DFT results

BaCuAlP2 in Cmme by hybrid DFT (HSE06) -> computed energy gap 0.86 eV
RhGeS in P21 by hybrid DFT (HSE06) -> computed energy gap 0.98 eV
NaTlSO4 in P31c by hybrid DFT (HSE06) -> computed energy gap 5.62 eV
monoclinic C$_2$H$_8$N$_6$NiS$_2$ in P2$_1$/c, #14 by hybrid DFT (HSE06) -> computed energy gap 3.63 eV
rhombohedral ordered MgBr$_{0.5}$Cl$_{1.5}$ in R$\bar{3}$m, #166 by hybrid DFT (HSE06) -> computed energy gap 6.52 eV
hexagonal Mn$_3$Tl$_5$Cl$_{12}$ in P$\bar{6}$2m, #189 by hybrid DFT (HSE06) -> computed energy gap 0.00 eV
alpha-Al$_2$S$_3$ by hybrid DFT (HSE06) -> computed energy gap 4.11 eV; vs observed: band gap = 4.1 eV
monoclinic MnGe$_{13}$Si$_{17}$P in Pm, #6 by hybrid DFT (HSE06) -> computed energy gap 0.37 eV
Ca2Sn in Pnma by DFT (r2SCAN) -> computed energy gap 0.31 eV; vs observed: band gap = 0.9 eV (PbCl2 type)
monoclinic TiInNa$_2$S$_4$ in P2/m, #10 by hybrid DFT (HSE06) -> computed energy gap 1.73 eV
monoclinic SnCrYO$_6$ in Cc, #9 by hybrid DFT (HSE06) -> computed energy gap 1.71 eV
trigonal AmLi$_2$N$_2$ in P$\bar{3}$m1, #164 by DFT (r2SCAN) -> computed energy gap 0.00 eV